Simulation summary

With r2SCAN, we obtain for an In atom (bonded to 6 O; 3.15 Å from the defect) at interstitial H (charge +1; as a hydroxyl; nearest metals Zn at 2.4 Å, Zn at 2.5 Å, Zn at 2.7 Å, In at 3.1 Å and Ga at 3.4 Å) in amorphous InGaZnO₄ with a low mass density of 5.53 g cm⁻³ (remark: not checked against measurements; a learned potential made the glass; includes a lasting rearrangement of the glass; without the cell's charged background, about 0.2 eV higher per unit of positive charge; with the core hole its sign may differ) an initial-state In 1s core-level binding energy shift relative to the In average in the defect-free film of 0.12 eV and an In 1s binding energy shift in the initial-state approximation, relative to the same atom without the defect of 0.13 eV.
With r2SCAN, we obtain for an In atom (bonded to 6 O; 3.70 Å from the defect) at an O vacancy (charge +2; the missing O was bonded to 2 In and 2 Zn; nearest metals Zn at 1.9 Å, In at 2.2 Å, In at 2.3 Å, Zn at 2.6 Å and Ga at 3.2 Å) in amorphous In-Ga-Zn oxide (In:Ga:Zn = 5:1:6) (remark: not checked against measurements; a learned potential made the glass; without the cell's charged background, about 0.2 eV higher per unit of positive charge; with the core hole its sign may differ) an initial-state In 1s core-level binding energy shift relative to the In average in the defect-free film of 0.22 eV and an In 1s binding energy shift in the initial-state approximation, relative to the same atom without the defect of 0.13 eV.
Calculations on an In atom (bonded to 6 O; 3.84 Å from the defect) at an O vacancy holding one H (charge -1; as H on metal; the missing O was bonded to 4 In; nearest metals In at 2.2 Å, In at 2.2 Å, In at 2.2 Å, In at 2.3 Å and In at 3.6 Å) in amorphous In-Ga-Zn oxide (In:Ga:Zn = 10:1:1) with r2SCAN (remark: not checked against measurements; a learned potential made the glass; it may ionize in a larger cell; metals trap two of the electrons, and in HSE06 such forms are almost never as stable as charge +1; without the cell's charged background, about 0.2 eV higher per unit of positive charge; with the core hole its sign may differ) yield an initial-state In 1s core-level binding energy shift relative to the In average in the defect-free film of -0.04 eV and an In 1s binding energy shift in the initial-state approximation, relative to the same atom without the defect of -0.06 eV.
With r2SCAN, we obtain for an In atom (bonded to 5 O; 2.16 Å from the defect) at an O vacancy (charge +2; the missing O was bonded to 3 In and 1 Ga; nearest metals Ga at 2.1 Å, In at 2.2 Å, In at 2.6 Å, In at 2.6 Å and Ga at 3.3 Å) in amorphous In-Ga oxide (In:Ga = 2:1) (remark: not checked against measurements; a learned potential made the glass; without the cell's charged background, about 0.2 eV higher per unit of positive charge; with the core hole its sign may differ) an initial-state In 1s core-level binding energy shift relative to the In average in the defect-free film of 0.32 eV and an In 1s binding energy shift in the initial-state approximation, relative to the same atom without the defect of 0.39 eV.
Calculations on an In atom (with a share of the trapped electrons; neighbours O at 2.23, 2.43, 2.44 and 2.44 Å; nearest metal Ga at 3.04 Å; 2.01 Å from the defect) at an O vacancy holding one H (charge -1; as H on metal; the missing O was bonded to 1 In and 2 Ga; nearest metals Ga at 1.9 Å, In at 2.0 Å, Ga at 2.4 Å, Ga at 3.4 Å and Ga at 3.6 Å) in a-In-Ga-O (cation ratio In:Ga = 1:5) with r2SCAN (remark: not checked against measurements; a learned potential made the glass; metals trap two of the electrons, and in HSE06 such forms are almost never as stable as charge +1; without the cell's charged background, about 0.2 eV higher per unit of positive charge; with the core hole its sign may differ) yield an initial-state In 1s core-level binding energy shift relative to the In average in the defect-free film of 0.06 eV and an In 1s binding energy shift in the initial-state approximation, relative to the same atom without the defect of -0.02 eV.
Calculations on an In atom (bonded to 6 O; 3.69 Å from the defect) at interstitial H (charge -1; as H on metal; nearest metals Zn at 1.8 Å, In at 1.9 Å, In at 2.8 Å, Zn at 3.1 Å and Ga at 3.3 Å) in non-crystalline In–Ga–Zn oxide with [In]:[Ga]:[Zn] = 3:1:2 with r2SCAN (remark: not checked against measurements; a learned potential made the glass; usually not the lowest form at this charge; without the cell's charged background, about 0.2 eV higher per unit of positive charge; with the core hole its sign may differ) yield an initial-state In 1s core-level binding energy shift relative to the In average in the defect-free film of -0.10 eV and an In 1s binding energy shift in the initial-state approximation, relative to the same atom without the defect of -0.18 eV.
With r2SCAN, we obtain for an In atom (bonded to 6 O; to 5 O without the defect; 3.12 Å from the defect) at interstitial H (charge -1; as H on metal; nearest metals Ga at 1.8 Å, In at 2.0 Å, In at 2.7 Å, In at 3.1 Å and In at 3.4 Å) in a-In-Ga-O (cation ratio In:Ga = 1:1) (remark: not checked against measurements; a learned potential made the glass; usually not the lowest form at this charge; includes a lasting rearrangement of the glass; without the cell's charged background, about 0.2 eV higher per unit of positive charge; with the core hole its sign may differ) an initial-state In 1s core-level binding energy shift relative to the In average in the defect-free film of 0.30 eV and an In 1s binding energy shift in the initial-state approximation, relative to the same atom without the defect of 0.06 eV.
With r2SCAN, we obtain for an In atom (bonded to 6 O; 3.44 Å from the defect) at interstitial H (charge +1; as a hydroxyl; nearest metals In at 2.4 Å, In at 2.5 Å, Ga at 2.6 Å, In at 2.8 Å and In at 3.0 Å) in non-crystalline In–Ga–Zn oxide with [In]:[Ga]:[Zn] = 2:1:1 (remark: not checked against measurements; a learned potential made the glass; without the cell's charged background, about 0.2 eV higher per unit of positive charge; with the core hole its sign may differ) an initial-state In 1s core-level binding energy shift relative to the In average in the defect-free film of -0.04 eV and an In 1s binding energy shift in the initial-state approximation, relative to the same atom without the defect of 0.21 eV.